Compound & Space group & Case & Functional & Remark & Result \\
\hline
AlB5N4P2 & Cm & - & PBE+D3(BJ) & - & average volume per atom 12.2 Å³ per atom \\
scandium arsenate & #82 & on the lattice of ScPO4 & PBEsol & - & low-frequency dielectric constant 4.8 \\
ScInN$_{2}$ & #166 & - & MACE-MPA-0 (machine-learned potential) & - & K$_{0}$ 158 GPa \\
aluminum phosphide & #186 & on the lattice of AlAs & PBE & - & average nearest-neighbor distance ⟨d$_{NN}$⟩ 2.478 angstrom; average nearest-neighbor distance at the 4-coordinate P site 2.482 angstrom \\
MoPtNiAl3 & Amm2 & +1.2% uniaxial strain along [100] & LDA & - & density of states within about 0.2 eV of the Fermi energy 0.633 states/eV per atom \\
Ga$_{2}$Al$_{2}$PAs$_{3}$ & #115 & - & r2SCAN & doubtful & CBM effective mass 0.33 m0 \\
manganese mononitride & #119 & +1.5% biaxial strain in the (001) plane & PBE & - & theoretical E$_{gap}$ 0.00 eV \\
WFe2Al & Fm-3m & - & r2SCAN & not the ground state & density of states within about 0.2 eV of the Fermi energy 0.700 states/eV per atom; average Fermi velocity 1.975 10⁵ m/s; spin polarization near E$_{F}$ 93.29 %; highest spin moment of any atom 0.663 μ_B \\